Crystal  Symmetry  Method  Formation energy from the elements [eV per atom]
monoclinic Ga2Al2ZnCdO8  C2/m, monoclinic  MACE-MPA-0 (machine-learned potential)  -2.1